DFT results

At the DFT (PBEsol) level, carborundum (SiC) (P-6m2) shows a near-Fermi-level density of states (DOS, window half-width ≈ 0.2 eV) of 0.291 states/eV per atom, a mean Fermi speed of 10.75 10⁵ m/s and an energy relative to the P63mc phase of 1233 meV/atom.